1. Zr₂AuGa₃ (R-3m): HSE06 (remark: doubtful: it includes the strain energy of another functional's geometry) heat of formation -0.59 eV atom⁻¹
2. RbPbRhF₆ (F-43m), pressure: 2 GPa: PBEsol electron band mass 0.80 m₀
3. Sr₃HfTiMnO₉ (P3m1): MACE-MPA-0 (machine-learned potential) VRH shear modulus G 90.80 GPa, modulus of elasticity (Hill average) 226.4 GPa, C11 276.7 GPa, C12 91.49 GPa, C13 89.10 GPa, C33 250.8 GPa
4. stannite-type CuMn₂InSe₄, uniaxial strain ∥ [110]: -0.5%: r2SCAN+rVV10 volume 24.3 Å^3/atom
5. CoCuO4 (Cmmm), on the lattice of IrCuO4: revTPSS net magnetic moment μ 0.51 μB/atom
6. HfMnRhFe (P-42m): r²SCAN average DOS within approximately ±0.4 eV of the Fermi level 0.896 states/eV per atom, spin polarization near the Fermi level -61.33 %, maximum spin magnetic moment on a single atom 3.756 μB
7. Ti₂InGe (P4/mmm): vdW-DF2 lowest ω_opt(Γ) (< 0 if imaginary) 78.31 cm-1
8. Ca4Ni4Si3Ge (R3): r²SCAN average DOS within approximately ±0.4 eV of the Fermi level 0.342 states/eV per atom
9. V₄CoNi₃Si₄ (Pmm2): r²SCAN heat of formation -0.23 eV atom⁻¹
10. Mg2TaN3 (C2/c), +1.5% uniaxial strain along [010]: r²SCAN volume 12.3 Å^3/atom
11. ordered Ba₀.₂₅Sr₀.₇₅PtTe (C2/m), uniaxial strain ∥ [010]: -0.5%: r2SCAN+D3(BJ)-ATM elastic strain energy 0.165 meV atom⁻¹, tension-positive uniaxial stress -0.418 GPa
12. Ni₇AuSn₈ (P-3m1): LDA (remark: doubtful: it includes the strain energy of another functional's geometry) heat of formation -0.30 eV atom⁻¹
13. Mn₆C₂O (Cmmm): PBEsol+DMFT computed energy gap 0.00 eV
14. C₂₂H₁₈B₂ (P2₁/c): r2SCAN+D3(BJ) (remark: doubtful: the cell isn't fully relaxed) electron band mass 2.00 m₀
15. chalcopyrite CuGaSe2 (I-42d), +2.4% shear strain between [110] and [001]: r2SCAN0 computed Eg (direct) 2.202 eV; vs measured: unstrained CuGaSe2 (chalcopyrite, I-42d): band gap 1.7 eV (298 K)
16. Te (Pm-3m): HSE06 incompressibility 59 GPa; vs measured: Te (hexagonal, P3121): bulk modulus 23.02 GPa